Experimentally, unstrained HgS (P3121) has a band gap of 2.0 eV (red form). Within HSE06+D3, cinnabar (HgS) (+3% shear strain between [1-100] and [11-20]) is found to have a theoretical Eg^dir of 2.603 eV, a mh* (harmonic average over directions) of 1.026 m_e, an E_strained − E_unstrained of 0.730 meV per atom and a shear stress component of 0.300 GPa.